Calculated properties

Compound & Space group & Case & Theory & Remark & Highest Γ-point phonon frequency [cm-1] \\
\hline
ZrW₂Mo₅ & No. 139 & - & PBEsol & without LO-TO splitting & 268 \\
SrLa₂SnO₆ & No. 148 & - & PBEsol & without LO-TO splitting & 604 \\
YNi₄Ge & No. 65 & - & HISS & without LO-TO splitting & 319 \\
Rb2PoI6 & I4/m & - & r2SCAN & without LO-TO splitting & 136 \\
Mg₂HfTiN₄ & No. 10 & - & PET-OMAD-S (machine-learned potential) & without LO-TO splitting & 706 \\
NaAgYInI₆ & No. 146 & -1% (0001) biaxial strain & PBEsol & without LO-TO splitting & 162 \\
ZrAuGe₂ & No. 129 & - & r2SCAN & without LO-TO splitting & 212 \\
Ta & Pm-3n & - & PBEsol & without LO-TO splitting & 226 \\
La₃InS₆ & No. 146 & - & PBEsol & without LO-TO splitting & 302 \\
SrZrPd₂ & No. 123 & - & HSE06 & without LO-TO splitting & 175 \\
Tl₂SnPbBr₆ & No. 146 & - & PBEsol & without LO-TO splitting & 147 \\
SrMg₂La & No. 123 & - & PBEsol & without LO-TO splitting & 187 \\
TaAgNi₂ & No. 139 & - & MACE-MPA-0 (machine-learned potential) & without LO-TO splitting & 201 \\
Sr4As2HBr & R-3m & - & r2SCAN & without LO-TO splitting & 640 \\
quaternary Heusler MnCoNiSn & No. 216 & +1% (001) biaxial strain & r2SCAN & without LO-TO splitting & 233 \\
Sr₂Y₂NaAgSe₆ & No. 38 & - & r2SCAN & without LO-TO splitting & 283 \\